First-principles data

rev-vdW-DF2//r²SCAN+rVV10 gives the reaction HF(g) → HF(surface, split or whole) on initially clean monoclinic ZrO2(-111) with 6.8 HF per nm² adsorbed (simulation cell with a 1.33 nm² cross-section parallel to the surface) (remark: not checked against measurements; a rebuilt layer, which a real surface needn't reach) a mean ΔE_rxn from zero up to this coverage of -1.63 eV and a ΔE_r averaged over the coverage interval starting at 5.3 nm⁻² and ending at this coverage of -1.47 eV.
BEEF-vdW on rescaled rev-vdW-DF2 geometries predicts that O substituting for one Ru atom 0.8 Å beneath the stepped Ru(10-15) surface (off-site relaxation of O) (remark: the same calculation in rev-vdW-DF2 missed its lab check on pure metals; metastable, as the impurity lies lower away from the site) has a reaction energy for substituting O for Ru, consuming H2O(g) and releasing H2(g) and Ru(s) of 1.27 eV and a seg. energy (ref. like site at depth 3.9 Å, negative favors this site) of -2.44 eV.
PBEsol (partly with r²SCAN force constants) + T-matrix and Boltzmann transport gives Mg on Ga's site in α-Ga2O3 [R-3c] (charge -1, no free-carrier scattering, 1e20 defects/cm³) (remark: the same calculation in r2SCAN missed its lab check on dopants that give free carriers; the defect's scattering is probably a little low) a 300 K lattice thermal conductivity k_⊥c of 14.6 W/m-K and a c-axis lattice thermal conductivity κ_L at 300 K of 15.1 W/m-K.
HSE06 + one-dimensional multiphonon theory predicts that a Ga-on-Si substitution neighboring a Si monovacancy (Ga_Si–V_Si) in zinc-blende SiGe [F-43m] (chemically ordered alloy, total spin moment of 1 μ_B in the -2 charge state and 0 μ_B in the -3 charge state) (remark: the same atoms are lower as another defect; the pair isn't bound at some charges; such values missed their lab check badly, and real capture can be far faster) has an electron capture cross section by direct multiphonon emission at 300 K for the defect in charge state -2 of 2e-18 cm², an electron capture cross section by direct multiphonon emission at 150 K for the defect in charge state -2 of 3.6e-19 cm², an electron capture cross section by direct multiphonon emission at 450 K for the defect in charge state -2 of 4e-18 cm², a C_n (300 K, direct multiphonon capture, defect charge q = -2 before capture) of 4.1e-11 cm³/s and an apparent activation energy for thermally activated electron capture, from σ_n(T) near 300 K, capture at charge -2 of 0.05 eV.